DFT results

ωB97M-V//ωB97X-D3(BJ) predicts that gaseous Hf(NMe2)2(OiPr) (name: bis(dimethylamido)(isopropoxo)hafnium) (remark: not checked against measurements) has a VIE of 5.63 eV, an adiabatic ionization potential of 5.38 eV, a vertical electron affinity (VEA) of 0.08 eV, an electron affinity (adiabatic) of 0.20 eV and a vertical detachment energy (VDE) of the anion of 0.39 eV.